First-principles data

formula  case  functional  remark  result
amorphous SiO2 with 4.1 Si-CH3 per nm²  C atom (in a molecule with no bond to the surface; bonded to 3 H and N; one of 8 alike) of intact adsorbed Sn(NMe2)4, coverage 0.69 per nm²  r2SCAN+rVV10  one small patch, and a learned potential made the glass  minimum C–H bond length 1.09 Å; largest bond length d(C–H) 1.10 Å; bonded C–N distance 1.44 Å; height z (z = 0 at the top heavy atom of the adsorbate-free surface) 4.3 Å
O-covered Mo(110) (0.50 ML, threefold sites, 2×1)  C atom (in C3H9Si; bonded to 3 H and Si; one of 3 alike) of reacted SiMe3(OMe) (split into C3H9Si (on O) and CH3O (on Mo)), θ = 0.89 nm⁻²  r2SCAN+rVV10  other products may be lower  minimum C–H bond length 1.09 Å; largest bond length d(C–H) 1.10 Å; bonded C–Si distance 1.86 Å; height z (z = 0 at the top heavy atom of the adsorbate-free surface) 2.3 Å
bare α-Al2O3(0001)  C atom (in C3H9Si; bonded to 3 H and Si; C-Si 1.90 Å) of the adsorbed product of the step SiMe3Cl → SiMe3* + Cl*, coverage 0.73 per nm²  r2SCAN+rVV10  the product may have lower forms  minimum C–H bond length 1.09 Å; largest bond length d(C–H) 1.11 Å; height z (z = 0 at the top heavy atom of the adsorbate-free surface) 2.4 Å
clean Ru(0001) surface  C atom (bonded to 2 H and 2 C; one of 2 alike) of intact adsorbed BuNH2, θ = 0.99 nm⁻²  r2SCAN+rVV10  -  minimum C–H bond length 1.10 Å; largest bond length d(C–H) 1.11 Å; bond distance R(C–C) 1.52 Å; height z (z = 0 at the top heavy atom of the adsorbate-free surface) 3.4 Å
bare RuAl(110)  C atom (bonded to 2 H, O and C; one of 4 alike) of intact adsorbed Si(OEt)4, coverage 1.00 per nm²  r2SCAN+rVV10  at best metastable, as a reacted form is lower  minimum C–H bond length 1.09 Å; largest bond length d(C–H) 1.10 Å; bonded C–O distance 1.43 Å; bond distance R(C–C) 1.51 Å; height z (z = 0 at the top heavy atom of the adsorbate-free surface) 3.0 Å
distorted cubic TaN(100) without adsorbates  C atom (bonded to 3 H and Si; one of 3 alike) of intact adsorbed SiMe3(NMe2), θ = 0.65 nm⁻²  r2SCAN+rVV10  the thin slab distorts; the surface is metastable, as it has a lower form; at best metastable, as a reacted form is lower  minimum C–H bond length 1.09 Å; largest bond length d(C–H) 1.10 Å; bonded C–Si distance 1.87 Å; height z (z = 0 at the top heavy atom of the adsorbate-free surface) 2.5 Å
clean Rh(111) surface  C atom (bonded to 3 H and Si; one of 3 alike) of intact adsorbed SiMe3(OMe), θ = 1.01 nm⁻²  r2SCAN+rVV10  -  minimum C–H bond length 1.09 Å; largest bond length d(C–H) 1.11 Å; bonded C–Si distance 1.85 Å; height z (z = 0 at the top heavy atom of the adsorbate-free surface) 3.0 Å
bare monoclinic-phase HfO2 (-111) substrate  C atom (bonded to 3 H and N, and to Hf of the surface) of intact adsorbed HfCp(NMe2)3, θ = 0.76 nm⁻²  r2SCAN+rVV10  -  minimum C–H bond length 1.09 Å; largest bond length d(C–H) 1.11 Å; bonded C–N distance 1.46 Å; C–Hf bond length to the surface 2.79 Å; height z (z = 0 at the top heavy atom of the adsorbate-free surface) 1.1 Å